α-quartz silica, vanadium at the Si position, q = 0, S = 1/2, approximately C2 symmetry by DD-PBE0 on HSE06 geometries => sum of O atomic spin populations 0.06 electrons, sum of Si atomic spin populations 0.01 electrons, sum of V atomic spin populations 0.93 electrons
monoclinic zirconia (P2_1/c, monoclinic), Sn_{Zr}, q = +1, S = 1/2, approximately C1 symmetry by PBEsol on HSE06 geometries => sum of O atomic spin populations 1.05 electrons, sum of Sn atomic spin populations -0.01 electrons, sum of Zr atomic spin populations -0.05 electrons
wurtzite zinc oxide (P6_3mc, hexagonal), Sn_{Zn}-V_{Zn} pair, q = +1, S = 1/2, approximately C1 symmetry by HSE06 => sum of O atomic spin populations 0.98 electrons, sum of Sn atomic spin populations 0.00 electrons, sum of Zn atomic spin populations 0.02 electrons
rutile tin dioxide (P4_2/mnm, tetragonal), V_{O}, q = +1, S = 1/2, approximately C_2v symmetry by HSE06 => sum of O atomic spin populations 0.48 electrons, sum of Sn atomic spin populations 0.52 electrons